DFT results

We ran transition-state theory on r2SCAN+rVV10 on the reaction H* + H* → H2(g) (recombinative desorption) at neighbouring atoms of two dimers in one row (Si-H and Si-H) on otherwise clean Si(001)-2×1, with one P atom just under the site (2.36 nm² cell) (remark: this method missed its lab check on barriers; a bare dimer is flat rather than buckled in some state; its electronic state is in doubt) and found that its log10 of the rate constant of crossing the barrier in s⁻¹ (400 °C) is -4.1, its log10 of the rate constant of crossing the barrier in s⁻¹ (600 °C) is -0.1, its log10 of the rate constant of crossing the barrier in s⁻¹ (800 °C) is 2.5 and its log10 of the rate constant of crossing the barrier in s⁻¹ (1000 °C) is 4.3.

We ran transition-state theory on r2SCAN+rVV10 on the reaction SiH2CH3* + H* → SiH2* + CH4(g) (elimination from an adsorbed fragment; the group's CH3 leaves with the other site's H) at the two atoms of one dimer (Si-SiH2CH3 and Si-H) on otherwise H-passivated Si(001)-2×1 surface (2.36 nm² supercell) (remark: not checked against measurements; may be too high, as the path was followed without spin) and found that its log10 of the rate constant of crossing the barrier in s⁻¹ (400 °C) is -8.4, its log10 of the rate constant of crossing the barrier in s⁻¹ (600 °C) is -3.5, its log10 of the rate constant of crossing the barrier in s⁻¹ (800 °C) is -0.5 and its log10 of the rate constant of crossing the barrier in s⁻¹ (1000 °C) is 1.7.

When the reaction N-H* + Si2Cl6 → N-SiCl3* + SiHCl3 (first ligand exchange; SiCl3 = trichlorosilyl) on β-Si<sub>3</sub>N<sub>4</sub>(0001) terminated with 6.0 NH<sub>2</sub> and 6.0 NH groups per nm² (1.50 nm² supercell) is calculated with transition-state theory on r2SCAN+rVV10 (remark: this method missed its lab check on barriers; a higher saddle may lie on the way; other bonds change too), the log10 of the rate constant of crossing the barrier in s⁻¹ (from the adsorbed state, 100 °C) is -2.1, the log10 of the rate constant of crossing the barrier in s⁻¹ (from the adsorbed state, 200 °C) is 1.2, the log10 of the rate constant of crossing the barrier in s⁻¹ (from the adsorbed state, 300 °C) is 3.4 and the log10 of the rate constant of crossing the barrier in s⁻¹ (from the adsorbed state, 400 °C) is 4.9.

When the reaction Ru(EtCp)2 → Ru(EtCp)* + EtCp* (dissociative adsorption) on Ru(0001)-(2×2)-O surface (0.25 ML, hcp sites) (1.01 nm² supercell) is calculated with transition-state theory on r2SCAN+rVV10 (remark: this method missed its lab check on barriers), the log10 of the rate constant of crossing the barrier in s⁻¹ (from the adsorbed state, 100 °C) is -0.9, the log10 of the rate constant of crossing the barrier in s⁻¹ (from the adsorbed state, 200 °C) is 2.0, the log10 of the rate constant of crossing the barrier in s⁻¹ (from the adsorbed state, 300 °C) is 3.9 and the log10 of the rate constant of crossing the barrier in s⁻¹ (from the adsorbed state, 400 °C) is 5.2.

We ran transition-state theory on ωB97M-V//r2SCAN+rVV10 with a CCSD(T) cluster correction on the reaction SiH3* → SiH* + H2(g) (elimination from an adsorbed fragment; the group's H leaves with one of its own H atoms) at the two atoms of one dimer (Ge-SiH3 and Ge-H) on otherwise H-passivated Ge(001)-2×1 surface (2.56 nm² supercell) (remark: not checked against measurements) and found that its log10 of the rate constant of crossing the barrier in s⁻¹ (300 °C) is -6.4, its log10 of the rate constant of crossing the barrier in s⁻¹ (400 °C) is -3.5 and its log10 of the rate constant of crossing the barrier in s⁻¹ (500 °C) is -1.3.

When the ligand transfer F* + NbCl5 → Cl* + NbFCl4, which hands Cl to the added Al atom (originally bonded to 5 F) on α-AlF<sub>3</sub>(01-12) with one extra AlF<sub>3</sub> formula unit (1.92 nm² supercell) is calculated with transition-state theory on r2SCAN+rVV10 (remark: this method missed its lab check on barriers; a higher saddle may lie on the way; a lower path may exist; the barrier may be largely the molecule's release from another site; the products lie above the transition state), the log10 of the rate constant of crossing the barrier in s⁻¹ (from the adsorbed state, 150 °C) is -6.0, the log10 of the rate constant of crossing the barrier in s⁻¹ (from the adsorbed state, 250 °C) is -2.4 and the log10 of the rate constant of crossing the barrier in s⁻¹ (from the adsorbed state, 350 °C) is 0.1.

We ran transition-state theory on r2SCAN+rVV10 on the reaction H* + H* → H2(g) (recombinative desorption) at neighbouring atoms of two dimers in one row (Si-H and Si-H) on 2×1 H/Si(001) surface with one Sb atom dimerized with the first atom (H-free Sb, 2.36 nm² cell) (remark: this method missed its lab check on barriers) and found that its log10 of the rate constant of crossing the barrier in s⁻¹ (400 °C) is -3.2, its log10 of the rate constant of crossing the barrier in s⁻¹ (600 °C) is 0.8, its log10 of the rate constant of crossing the barrier in s⁻¹ (800 °C) is 3.3 and its log10 of the rate constant of crossing the barrier in s⁻¹ (1000 °C) is 5.0.

We ran transition-state theory on ωB97M-V//r2SCAN+rVV10 on the reaction O-Zr(C5H5)(NMe2)2* + H → O-Zr(C5H5)(NMe2)* + HNMe2 (ligand's removal by a hydrogen atom; following O-H* + ZrCp(NMe2)3 → O-Zr(C5H5)(NMe2)2* + HNMe2; the grafted Zr is bonded to one O of the surface) on α-cristobalite SiO2(101) with 4.9 single silanols per nm² (1.63 nm² cell) (remark: not checked against measurements; the surface has already gained unpaired spins) and found that its log10 of the rate constant of crossing the barrier in s⁻¹ (from the adsorbed state, 100 °C) is 11.2, its log10 of the rate constant of crossing the barrier in s⁻¹ (from the adsorbed state, 200 °C) is 11.6, its log10 of the rate constant of crossing the barrier in s⁻¹ (from the adsorbed state, 300 °C) is 11.9 and its log10 of the rate constant of crossing the barrier in s⁻¹ (from the adsorbed state, 400 °C) is 12.1.